Task: estimate the vdW-DF-cx result for In at the Tl position in Na2YTlBr6 (R3) (on 1 of 4 sublattice sites).
Answer: calculated widest gap near the Fermi level 3.418 eV and calculated gap between filled and empty levels 3.418 eV

Q: What does DFT (r2SCAN) give for Sr4AuGa (P4/mmm)?
A: The lattice constant a is 3.892 Å, the lattice constant c is 14.61 Å, the density is 4.630 g/cm³, the mean distance to the nearest neighbour is 3.316 Å and the shortest distance between two atoms is 3.293 Å.

Task: estimate the hybrid DFT (HSE06) result for a neutral In vacancy in InGaNAs (Pmm2) (32-atom cell, from the pure elements) (remark: doubtful: it includes the strain energy of another functional's geometry).
Answer: defect formation energy 0.7 eV

Task: estimate the HSEsol result for Ir substituting for Al (6-fold site) in δ-Pd2Al3 (P-3m1) (1 in 18).
Answer: density of states within about 0.4 eV of the Fermi level 0.272 states/eV per atom

Q: What does DFT (r2SCAN) give for Sr at the Ba position (site 1 of 2) in NaBa3Ru2O9 (P-3m1) (on 1 of 6 sublattice sites)?
A: The lattice constant a is 5.710 Å, the lattice constant c is 7.103 Å, the mean distance from the doped site to its 12 nearest neighbours is 2.820 Å and the change in volume per atom is -1.119 %.

Task: estimate the r2SCAN+rVV10 result for As at the Sb position in Hf6GaSb2 (P-62m) (on 1 of 6 sublattice sites).
Answer: density of states within about 0.4 eV of the Fermi level 0.343 states/eV per atom

Task: estimate the DFT (r2SCAN) result for Ru2Co2NiAl5 (11-20) (R-3m) (4.1 Å thin film).
Answer: net moment 0.3 μB per atom

Task: estimate the DFT (r2SCAN) result for Al at the Zn position in MgZnRhO4 (Imma) (on 1 of 4 sublattice sites).
Answer: lattice constant a 5.866 Å, lattice constant b 6.026 Å, lattice constant c 8.363 Å, mean distance from the doped site to its 4 nearest neighbours 1.816 Å and change in volume per atom -1.667 %

Q: What does hybrid DFT (HSE06) give for SrRhCoAs2 (1 0 0) (I-4m2) (7.8 Å thin film) (remark: doubtful: it includes the strain energy of another functional's geometry)?
A: The surface energy is 0.9 J/m².

Q: What does DFT (r2SCAN) give for RbAuZnS2 (C2/m)?
A: The calculated widest gap near the Fermi level is 2.237 eV and the calculated gap between filled and empty levels is 2.237 eV.

Q: What does r2SCAN+D3(BJ) give for ScNbO4 (1 1 0) (C2/m) (11.1 Å thin film)?
A: The electron affinity is 3.4 eV.

Q: What does r2SCAN+D4 give for Te at the Br position in Tl2O2ClBr (Pmm2) (on 1 of 4 sublattice sites)?
A: The substitution energy is 1.9 eV.

Task: estimate the hybrid DFT (HSE06) result for Sn5PbO8 (P2/m).
Answer: median energy of the optical transitions 6.039 eV

Q: What does DFT (r2SCAN) give for Si at the N position (site 2 of 4) in AlB2N2P (P3m1) (25% Si-doped)?
A: The density of states within about 0.4 eV of the Fermi level is 0.113 states/eV per atom.

Task: estimate the rVV10 result for an ultrathin sheet of ThNAt (P4/nmm) (1-layer).
Answer: mean electron mass 0.59 electron masses

Q: What does DFT (r2SCAN) give for MoTlO4 (Cmmm)?
A: The reflectance at 589 nm is 21.27 %, the refractive index at 589 nm is 2.699, the extinction coefficient at 589 nm is 0.176, the refractive index at 193 nm is 1.561 and the extinction coefficient at 193 nm is 0.935.

Task: estimate the r2SCAN+rVV10 result for Sc2Fe3Cu (10-10) (P63/mmc) (4.2 Å thin film).
Answer: net moment 1.1 μB per atom

Q: What does r2SCAN+D3(BJ) give for As7P (P1)?
A: The bulk modulus is 32 GPa.

Q: What does optB88-vdW give for As substituting for Se (site 2 of 5) in TaSn4Se10 (P-3m1) (1 in 30)?
A: The density of states within about 0.4 eV of the Fermi level is 0.279 states/eV per atom.

Task: estimate the DFT (r2SCAN) result for Ba2Cu2Cr2Te5S (Pm).
Answer: net moment 0.5 μB per atom

Q: What does PET-MAD-S 1.6 (machine-learned potential) give for Sr2Pd (I4/mcm) (remark: without LO-TO splitting)?
A: The top optical phonon is 137 cm⁻¹.

Q: What does hybrid DFT (HSE06) give for Sc2TiB6 (10-10) (P6/mmm) (18.5 Å thin film) (remark: doubtful: it includes the strain energy of another functional's geometry)?
A: The surface energy is 3.2 J/m².

Task: estimate the hybrid DFT (HSE06) result for HfIr2Ga (Fmmm).
Answer: volume 16 Å³ per atom

Q: What does DFT (r2SCAN) give for Ga at the In position in ScAg2In4 (P4/mmm) (on 1 of 16 sublattice sites)?
A: The lattice constant a is 4.651 Å, the lattice constant c is 7.062 Å, the mean distance from the doped site to its 11 nearest neighbours is 3.054 Å and the change in volume per atom is -1.083 %.